First-principles data

transfer of one oxygen atom from adsorbed RuO(acac) to the Ru(10-15) surface to leave adsorbed Ru(acac), acac: acetylacetonate by RPBE//rev-vdW-DF2 -> activation energy from the adsorbed reactant 0.59 eV